DFT results

MoP (space group P-6m2), Mn migration by the vacancy mechanism, on Mo's site, paired with a vacancy of Mo by optB86b-vdW on r2SCAN geometries => μ(Mn) at the transition state 1.71 μ_B
Ta₂AlC (space group #194), Mn incorporated on the Ta sublattice by RPBE on r2SCAN geometries => Mn site moment, m(Mn) 2.80 μ_B
Ti₂AlN (space group #194), Mn hopping between interstitial positions by RPBE on r2SCAN geometries => magnetic moment of Mn in the lowest-energy state 1.96 μ_B
NbSi₂ (space group #180), Mn hopping between interstitial positions by PBEsol on r2SCAN geometries => μ(Mn) at the transition state 0 μ_B